thermal-mode ALD Mo on Mo(110) (precursor: MoO$_2$Br$_2$, co-reactant: B$_2$H$_6$), doses: 10 Pa for 2 s then 100 Pa for 10 s, with 5 s purges
functional: a mean-field microkinetic model on r²SCAN+rVV10//rev-vdW-DF2 (worse than guessing on published processes)
remark: this model missed its lab check; saturation is unsure, as dense layers rebuild the surface; no growth of Mo, with solid B6O favoured; that may be false, as this functional puts deposition too far uphill
net GPC (Mo, 100 °C): 0.00 atoms/nm²
net GPC (Mo, 200 °C): 0.00 atoms/nm²